Simulation summary

Crystal	Space group	System	Method	Remark	Result
ordered Hf0.5Zr0.5TaN2	Pmm2, No. 25	-	MACE-MPA-0 (machine-learned potential)	without LO-TO splitting	ω_max(Γ) 604 cm⁻¹
Al4NAs3	Amm2, No. 38	+1.5% biaxial strain in the (001) plane	mBEEF	-	mean atomic volume 19.4 A^3/atom
Pb3Sn2SeTe4	R-3m, No. 166	-	MACE-MPA-0 (machine-learned potential)	-	mean atomic volume 33.3 A^3/atom
Cu2SnSb	R-3m, No. 166	-	BEEF-vdW	-	mean density of states in a window of roughly ±0.2 eV centred on E_F 0.406 states/eV per atom; mean Fermi speed 10.77 10⁵ m/s
Ga3B2P5	Imm2, No. 44	-	PBEsol	-	bulk modulus K 109 GPa
ZrNiCuSi2	I-4m2	-	HSE06	-	ΔE_f -0.72 eV per atom
AlB2N3	Cm, No. 8	at 8 GPa	DD-r²SCANH	-	calculated minimum direct band gap 5.348 eV
PbCdSn2S4	P2/m	-	MACE-MPA-0 (machine-learned potential)	-	mean atomic volume 24.4 A^3/atom
Ru2NiAl3	P-3m1, No. 164	+1.5% biaxial strain in the (0001) plane	HSE06	-	mean atomic volume 12.9 A^3/atom
Mo3Cu	Pm-3n, No. 223	-	LDA+SOC	-	mean density of states in a window of roughly ±0.2 eV centred on E_F 0.774 states/eV per atom
AuAg2	Immm	-	PBEsol	-	mean density of states in a window of roughly ±0.2 eV centred on E_F 0.251 states/eV per atom; mean Fermi speed 12.31 10⁵ m/s; G_H 35.40 GPa; E_Hill 97.78 GPa; isotropic Poisson ratio (VRH) 0.381; longitudinal sound velocity v_l (polycrystalline) 3.673 km/s
Co4Ga3Ge	P4/mmm, No. 123	+0.5% uniaxial strain along [110]	PET-OMat-S (machine-learned potential)	-	strain energy 0.099 meV atom⁻¹; uniaxial stress (tension positive) 0.577 GPa
HfTaSi	P4/nmm, No. 129	-	PET-OMAD-S (machine-learned potential)	-	ΔE_f -0.70 eV per atom
BaTaN3	Cmcm	-	PBEsol	-	highest Γ-point phonon frequency of the simulation cell 1156 cm⁻¹
LaY2LuO6	P3m1, No. 156	-1.5% biaxial strain in the (0001) plane	WC	-	mean atomic volume 13.7 A^3/atom
Ca3GeN3	R-3, No. 148	-	PBEsol	-	lowest optical-branch frequency at the BZ center (negative for an imaginary mode) 139.3 cm⁻¹
LaTiAs	P4/nmm	-	HSEsol	-	mean atomic volume 21.9 A^3/atom
BaZnSi3	I4mm, No. 107	on the lattice of BaZnAl3	HSE06	-	calculated bandgap 0.00 eV
ordered Mg0.5Cd0.5SiAs2	I-4, No. 82	-	PBEsol	-	C13 53.61 GPa; C33 78.58 GPa; C44 41.36 GPa; isotropic Poisson ratio (VRH) 0.303; longitudinal sound velocity v_l (polycrystalline) 4.908 km/s; transverse acoustic velocity v_T in polycrystalline form 2.609 km/s
Cd7S4Te3	Imm2	-	SOGGA	-	average electron effective mass 0.08 m0
Ta2CN	Amm2, No. 38	-	PBEsol	-	ΔE_f -0.80 eV per atom
γ-Nb4N3	I4/mmm, No. 139	-	PBEsol	-	mean atomic volume 11.7 A^3/atom
InGa5P3As3	P3m1, No. 156	-	WC	-	average electron effective mass 0.05 m0
VCrPt4	Pmmm, No. 47	+1.5% uniaxial strain along [010]	SevenNet-l3i5 (machine-learned potential)	-	mean atomic volume 14.6 A^3/atom